First-principles data

Mg3ZnSe4 (P-43m) / r2SCAN+rVV10 and r2SCAN / frequency of the most intense Raman mode: 77 cm⁻¹ / percentage share of the strongest Raman line in the spectrum's area: 55 / differential Raman cross section per unit volume of the strongest line: 34 ×10⁻⁹ per cm per sr / total Raman scattering efficiency: 61 ×10⁻⁹ per cm per sr / Tr(ε$_{∞}$)/3: 4.70
ZnS (P3m1) / r²SCAN / average on-site harmonic force constant for zinc: 113 N/m / average on-site harmonic force constant for sulfur: 155 N/m
Mg$_{2}$P$_{2}$Se$_{6}$ (R-3) / r2SCAN+rVV10 and r2SCAN / α$_{e}$: 0.797 / polaron binding energy E$_{pol}$ (electron): 28 meV / electron polaron effective mass: 0.78 m_e / hole Fröhlich parameter α$_{h}$: 0.954 / polaron binding energy for holes: 33 meV / polaron effective mass m$_{p}$* (holes): 1.2 m_e
L12 LaTl$_{3}$ / PBEsol + spin-orbit coupling / electron-phonon resistivity at 300 K: 38.0 μΩ-cm
Mg2InTaO6 (R3) / r²SCAN / wavenumber of the highest-lying longitudinal polar phonon: 781 cm⁻¹
Ti$_{4}$GeSi$_{7}$ (I2$_{1}$2$_{1}$2$_{1}$) / r²SCAN / dω/dP of the highest-frequency phonon: 4.7 cm-1/GPa / Grüneisen parameter of the highest-frequency mode: 1.56 / minimum of −∂ln ω$_{i}$/∂ln V over modes with ω$_{i}$ ≥ 50 cm-1: 1.0 / bulk modulus (K): 143 GPa
Cu$_{8}$Si (I4/mmm) / r²SCAN / T$_{c}$ assuming an effective Coulomb repulsion μ* of 0.10: 0.00 K / T$_{c}$ assuming an effective Coulomb repulsion μ* of 0.16: 0.00 K
Rb2Mn3Se4 (Ibam) / r2SCAN+rVV10 and HSE06 / wavenumber of the highest-lying longitudinal polar phonon: 262 cm⁻¹
BaTaSbO$_{6}$ (P-31c) / r²SCAN / average on-site harmonic force constant for barium: 78 N/m / average on-site harmonic force constant for tantalum: 511 N/m / average on-site harmonic force constant for antimony: 594 N/m / average on-site harmonic force constant for oxygen: 224 N/m
Sr$_{5}$(AsO$_{4}$)$_{3}$F (P6$_{3}$/m) / r²SCAN / average on-site harmonic force constant for strontium: 113 N/m / average on-site harmonic force constant for arsenic: 819 N/m / average on-site harmonic force constant for oxygen: 245 N/m / average on-site harmonic force constant for fluorine: 61 N/m
La$_{3}$FeAlS$_{7}$ (P6$_{3}$), T = 300 K / r²SCAN / frequency at 50% cumulative lattice thermal conductivity for 100 nm grains: 41 cm⁻¹ / frequency at 90% cumulative lattice thermal conductivity for 100 nm grains: 140 cm⁻¹
LaCuSi (P63/mmc) / r²SCAN / phonon energy ħω below which 50% of the resistivity ρ(77 K) arises: 12 meV